DFT results

| Compound | Space group | Theory | Remark | Net magnetic moment [μB/atom] |
|---|---|---|---|---|
| Ir2UGe2 | I4/mmm | PBEsol | not the ground state | 0.44 |